Calculated properties

isolated Ag adatom at the B-type step (triangular microfacet) on Rh(111) by transition-state theory on r2SCAN+rVV10 with PBEsol's prefactor (remark: this method missed its lab check on barriers; the slab's magnetism may be an artefact) -> step-down hop rate per path at 25 °C 2900 s⁻¹, step-down hop rate per path at 100 °C 160000 s⁻¹, step-down hop rate per path at 250 °C 1.5e+07 s⁻¹, step-down hop rate per path at 400 °C 1.9e+08 s⁻¹